transition-state theory on HSE06-D3(BJ)//r2SCAN+rVV10 predicts that the reaction Cl* + Si3H8 → SiH3* + SiH2(SiH3)Cl on Si(100)-(2×1):Cl with one Cl per dimer atom (1.18 nm² cell, gas at 10 Pa) (remark: r2SCAN+rVV10 missed its lab check on sticking probabilities; a higher saddle may lie on the way; a lower path may exist; other bonds change too; the saddle covers only part of the step) has a log10 of the rate constant of the reaction from the adsorbed state in s⁻¹ (250 °C) of -4.7.

optB88-vdW//r2SCAN+rVV10 predicts that bis(hexafluoroacetylacetonato)copper adsorbed on amorphous SiO2 with 4.1 OH per nm² (2.90 nm² cell) (remark: not checked against measurements; one patch of a glass that a learned potential made; the slab has a lower form) has a molecular adsorption energy (negative if bound) of -1.59 eV.

transition-state theory on optB88-vdW//r2SCAN+rVV10 (no better than guessing on published processes) gives the initial uptake of RuO4 with no inhibitor on pristine Cu(100) compared to a-SiO2 with a surface OH density of 4.1 per nm² (precursor at 10 Pa) (remark: r2SCAN+rVV10 missed its lab check on sticking probabilities; first steps on ideal surfaces, not a film's selectivity; one patch of a glass that a learned potential made; the limits are for a further step that takes 1 s or no time; the slab has a lower form; this approach missed its lab check on selectivity; uptake on Cu(100) may be too high) a lower limit of log10 of the uptake rate on Cu(100) over that on SiO2 (150 °C) of 10.1, a lower limit of log10 of the uptake rate on Cu(100) over that on SiO2 (250 °C) of 9.0, a lower limit of log10 of the uptake rate on Cu(100) over that on SiO2 (350 °C) of 8.2, a upper limit of log10 of the uptake rate on Cu(100) over that on SiO2 (150 °C) of 22.2, a upper limit of log10 of the uptake rate on Cu(100) over that on SiO2 (250 °C) of 21.1 and a upper limit of log10 of the uptake rate on Cu(100) over that on SiO2 (350 °C) of 20.3.

r2SCAN+rVV10 gives the reaction O-H* + MoCl5 → O-MoCl4* + HCl at a full inhibitor layer of trimethoxy(propyl)silane (bound by Si(nPr)(OMe)3 + H* → SiC5H13O2* + CH4O; 2.3 per nm²), less one molecule per cell, on hydroxylated (-111) surface of monoclinic ZrO2, with 4.5 bridging OH groups per nm² (1.33 nm² cell) (remark: other bonds change too) a Bader charge of the reacting H atom at the transition state of 0.59 e, a Bader charge of the reacting Mo atom at the transition state of 2.23 e and a Bader charge of the reacting Cl atom at the transition state of -0.70 e.

HSE06-D3(BJ)//r2SCAN+rVV10 gives the reaction O-[C3H9Si]* + HfI4 → O-HfI3* + [C3H9Si]I at a full inhibitor layer of (dimethylamino)trimethylsilane (bound by SiMe3(NMe2) + H* → SiC3H9* + C2H7N; 2.5 per nm²) on amorphous HfO2 surface bearing 6.7 OH groups per nm² (1.19 nm² cell) (remark: not checked against measurements; one patch of a glass that a learned potential made) a transition-state energy (relative to the separated reactants) of 0.76 eV, an activation barrier (from the adsorbed state) of 2.32 eV, a reaction energy (from the separated reactants to the adsorbed products) of -1.13 eV and a reaction energy (from the separated reactants to the separated products) of -1.63 eV.

transition-state theory on rev-vdW-DF2//r2SCAN+rVV10 predicts that the reaction [C6H6N]* + TiI4 → I* + [C6H6N]TiI3* at a full inhibitor layer of aniline (bound by aniline → C6H6N* + ½ H2; 4.5 per nm²) on bare TiN(100) surface (1.78 nm² cell, gas at 10 Pa) (remark: not checked against measurements; a higher saddle may lie on the way; from a constrained structure, not a true saddle; with estimated vibrations) has a Arrhenius activation energy of the reaction from the adsorbed state (400 °C) of 2.39 eV, a log10 of the rate constant of the reaction from the adsorbed state in s⁻¹ (400 °C) of -5.6 and a log10 of the forward rate per site in s⁻¹, ignoring the reverse reaction (400 °C) of -16.8.

transition-state theory on rev-vdW-DF2//r2SCAN+rVV10 gives the reaction O-H* + Ru(dmbd)(CO)3 → O-Ru(CO)3(dmbd·H)* (Ru(dmbd)(CO)3 = tricarbonyl(2,3-dimethylbutadiene)ruthenium) on (0001)-oriented 4H-SiC whose topmost Si atoms each carry one OH (0.98 nm² cell, gas at 10 Pa) (remark: this method missed its lab check on sticking probabilities; on the hexagonally stacked one of this polytype's two terraces; with estimated vibrations) a log10 of the rate constant of the reaction from the adsorbed state in s⁻¹ (250 °C) of -9.4.

r2SCAN+rVV10 gives the reaction O-H* + MoO2Cl2 → O-MoO2Cl* + HCl at a full inhibitor layer of pyridine (bound by pyridine → C5H4N* + H*; 2.0 per nm²) on amorphous MoO3 with 4.1 × 10¹⁴ OH/cm² (model of Mo native oxide) (1.46 nm² cell) (remark: not checked against measurements; a structure isn't fully relaxed; one patch of a glass that a learned potential made) a reaction energy (from the separated reactants to the separated products) of -0.39 eV.